First-principles data

With HSE06, we obtain for interstitial H near the interface of amorphous Al2O3 on β-Ga2O3(-201) (5.3 Å into the amorphous Al2O3 from interface 1, bonded to 1 O at charge +1, bonded to 2 Al at charge -1) (remark: one site in one model; a metastable level; this method missed its lab check; includes rebonding) a vertical level above valence band of β-Ga2O3 (charge 0 to -1) of 4.68 eV, a relaxation energy after the vertical transition from charge 0 to -1 of 2.23 eV, a vertical level above valence band of β-Ga2O3 (charge -1 to 0) of 0.68 eV, a relaxation energy after the vertical transition from charge -1 to 0 of 1.78 eV and an offset ΔQ of the potential energy minima in the configuration coordinate diagram, 0/-1 of 2.9 amu^½ Å.